First-principles data

Sc3LaSe4O4 [C2, monoclinic]
functional: hybrid DFT (HSE06)
remark: doubtful: the cell and its end members may not have kept one structure
mixing enthalpy with respect to Cmce ScSeO and Cmce LaSeO: 29.02 meV per atom

ScLaSe2O2 [Aea2, orthorhombic]
functional: DFT (r2SCAN)
remark: doubtful: the cell and its end members may not have kept one structure
mixing enthalpy with respect to Cmce ScSeO and Cmce LaSeO: 52.62 meV per atom